1. LaNb₃O₆ (space group Cm), gap: HSE06, wavelength: 589, thickness: 500: r²SCAN with independent particles and HSE06's gap, at 589 nm refractive index at 589 nm, if that lies below the direct gap 3.20, birefringence at 589 nm, if that lies below the direct gap 1.187
2. pyrargyrite Ag₃SbS₃, gap: HSE06, wavelength: 589, thickness: 500: r²SCAN+rVV10 with independent particles and HSE06's gap, at 589 nm refractive index at 589 nm, if that lies below the direct gap 3.27, birefringence at 589 nm, if that lies below the direct gap 0.213